Crystal & Case & Method & Remark & Result \\
\hline
adsorbed SiH₃Cl on the Si-terminated (111) surface of C54-phase TiSi₂ at a CH₃ precoverage of 10.3 nm⁻² & 1.36 nm² cell & RPBE//rev-vdW-DF2 & the same calculation in rev-vdW-DF2 missed its lab check on clean surfaces; the surface itself rearranges; the layer rearranges into a lower form than its reference; a pose with a barely broken bond is lower; an adsorbed state may be short-lived; the layer has a lower arrangement that the search missed; may include a further rebuilding of the surface & ΔE_ads relative to the clean surface (positive = weaker adsorption) 0.00 eV \\
Si on C's site near the interface of nitrided SiO2 on the polar faces of 4H-SiC & 3.1 Å into the 4H-SiC from interface 2, the C face, (000-1), of 4H-SiC against nitrided SiO2, at a site bonded to 4 Si & HSE06 & one site in one model; a metastable level; not converged with the cell's size; a broken-symmetry spin state; this method missed its lab check & trap energy ET − EV for the +2/+1 transition, with EV of 4H-SiC 0.17 eV; energy of the 4H-SiC CBM above the +2/+1 transition level 2.97 eV; Fermi level above the amorphous SiO₂ VBM at which charge states +2 and +1 have equal formation energy 2.47 eV; separation between the amorphous SiO₂ conduction-band edge and the +2/+1 trap level, EC − Et 5.00 eV \\
Sc–O bond cleavage in Sc(OH)₂(H₂O)-OSc(OH)₂(H₂O) (a cluster model of Sc₂O₃) by H₂O₂ in aqueous solution with the reagent's O–O bond left intact & 3 further explicit waters, etchant at 1 mol/L, an alternative to the lowest path found, a path on which the metal first binds the new group & r2SCAN-D4/SMD//B3LYP-D4 & this method missed its lab check; the metal has fewer neighbors than in many solids, so may react far more easily than its film; the metal may hold too few waters; ωB97M-V's barriers on metals are below measured ones; forms with a further bridge, which can be much lower, were left out & Δ‡G at 25 °C (greatest increase from the reactants or any preceding local minimum) 48.4 kJ mol⁻¹ \\
amorphous In-Zn oxide (In:Zn = 1:1) & Zn atom (bonded to 4 O at 1.87 to 2.08 Å), defect-free, quenched sample 5 & LAK on r2SCAN geometries & such values missed their lab check; a learned potential made the glass & ⁶⁷Zn quadrupolar coupling constant C_Q -30.8 MHz \\
A-type lanthanum oxide & complex formed by Si on the La site and Y on the La site, charge 0, spin 1/2, about Cs symmetry, nucleus: Y with 7 O at 2.19 to 2.96 Å and 1 Si at 3.19 Å, part of the defect and with the most spin & r2SCAN on HSE06 geometries & this charge is never the stable one & site spin magnetisation (Voronoi-cell integration) 0.120 electrons \\
amorphous Ga-Zn-O with Ga:Zn = 1:2 & O atom (bonded to 3 Zn at 1.85 to 1.89 Å), defect-free, quenched sample 7 & LAK on r2SCAN geometries & such values missed their lab check; a learned potential made the glass & ¹⁷O C_Q 3.63 MHz \\
Si–O bond scission in Si(OSiH₃)F₂-OSiH₃, a molecular model of SiO₂, via acidic hydrolysis with H₃O⁺ in water & 2 further explicit waters, etchant at 1 mol/L, associative path & r2SCAN-D4/SMD//B3LYP-D4 & this method missed its lab check; probably too high, as the hydronium must stay beside the bond & Gibbs free energy change from the isolated reactants to the third transition state (coupled Si-O cleavage and H transfer) at 25 °C 83.6 kJ mol⁻¹; Gibbs energy ΔG of the post-reactive complex relative to the reactants at infinite separation (25 °C) 51.1 kJ mol⁻¹ \\
amorphous In-Zn oxide (In:Zn = 1:5) & Zn atom (bonded to 4 O at 1.99 to 2.09 Å) (the higher in coupling of 2 such), defect-free, quenched sample 6 & LAK on r2SCAN geometries & such values missed their lab check; a learned potential made the glass; the sign means little, as η is near 1 & ⁶⁷Zn quadrupolar coupling constant C_Q -16.2 MHz \\